Calculated properties

r2SCAN meta-GGA predicts that BiP2Sc3 (#194) has a unit-cell parameter a of 3.828 Å and a lattice constant c of 20.05 Å. r2SCAN meta-GGA predicts that Nb replacing Hf (Nb_Hf) (next to 3 C and 3 N) in C2Hf2NZr (#156) (1 of 8 replaced) has an energy of substitution of 1.34 eV. HSE06 hybrid DFT predicts that Al4NbNi2Ta (#8) has a density of states within about 0.4 eV of the Fermi energy of 0.531 states/eV per atom. DFT-LDA gives a neutral H interstitial (H_i) in Cd4SSeTe2 (#115) (32-atom cell, μ_i = μ_i(pure element)) (remark: doubtful: it includes the strain energy of another functional's geometry) a formation energy of 0.86 eV. DFT (PBEsol) gives the F4IrO2Rb2 (110) surface (#12) (film 10.3 angstroms in thickness) a specific surface energy of 0.19 J m⁻². mTASK gives the RhSSb (001) surface (#198) (film 6.0 angstroms in thickness) an ionization energy of 4.71 eV. r2SCAN+rVV10 predicts that neutral Mo on the Te site (Mo_Te) in MoS3TaTe (#44) (supercell size: 24 atoms) (remark: doubtful: the cell, or its vacuum, may be too small for this result) has a largest host-atom relaxation distance of 0.947 Å. DFT-LDA gives Se replacing N (Se_N) (site 3 of 7) in Al3N7Sc4 (#160) (14.3% Se-doped) a calculated E_LUMO − E_HOMO of 0.000 eV.